Calculated properties

[hybrid DFT (HSE06)] Ge3Hf3N8 in P-6: calculated smallest direct gap = 2.874 eV
[DFT (LDA)] AlHfGeN in P-6m2, at 1.5 GPa: volume = 17.1 Å³/atom